a parallel bilayer of CdI2-type ZnBr2 on GaSe in AbbA CaB stacking (sites lettered from the bottom, anions in capitals, strained to a common lattice) was studied in HSE06-D3(BJ) on r²SCAN+rVV10 geometries (remark: not checked against measurements; sensitive to the layer spacing, which this method didn't relax), where its energy relative to AbbA BcA stacking equals 0.62 meV per unit cell.